{"compound": "Al7BN8", "space_group": "Cm", "system": "Ru_i center, atomically ordered alloy", "method": "DFT (r2SCAN)", "nearest-neighbour distance dNN of Ru (neighbour: N), charge +4 [Å]": 2.01, "nearest-neighbour distance dNN of Ru (neighbour: N), charge +3 [Å]": 2.01, "nearest-neighbour distance dNN of Ru (neighbour: N), charge +2 [Å]": 2.11, "nearest-neighbour distance dNN of Ru (neighbour: B), charge 0 [Å]": 1.81, "nearest-neighbour distance dNN of Ru (neighbour: B), charge -1 [Å]": 1.84, "nearest-neighbour distance dNN of Ru (neighbour: B), charge -2 [Å]": 1.86}